First-principles data

crystal	symmetry	system	functional	result
Mo4Fe4GeSi3	Pm	double counting: fixed, bands: r2scan, kelvin: 600	r2SCAN+DMFT at 600 K with a fixed double counting, paramagnetic	paramagnet's gap by DMFT 0.0 eV; paramagnet's largest lasting local moment along one axis by DMFT 1.00 μB
ZrTi5C6	C2/m	-	PBEsol+DMFT at 600 K with a fixed double counting, paramagnetic	paramagnet's gap by DMFT 0.0 eV; mass enhancement by DMFT 1.04; electronic heat capacity coefficient γ by DMFT, per formula unit 4.3 mJ/(mol K²); largest instantaneous local moment along one axis by DMFT 1.49 μB; paramagnet's largest lasting local moment along one axis by DMFT 0.02 μB
MoMnC	Pna2_1	double counting: fixed, bands: pbesol, kelvin: 600	PBEsol+DMFT at 600 K with a fixed double counting, paramagnetic	paramagnet's gap by DMFT 0.0 eV; paramagnet's largest lasting local moment along one axis by DMFT 2.02 μB; largest instantaneous local moment along one axis by DMFT 2.72 μB
MoFeSi	Cmcm	double counting: fixed, bands: r2scan, kelvin: 600	r2SCAN+DMFT at 600 K with a fixed double counting, paramagnetic	paramagnet's gap by DMFT 0.0 eV; paramagnet's largest lasting local moment along one axis by DMFT 0.70 μB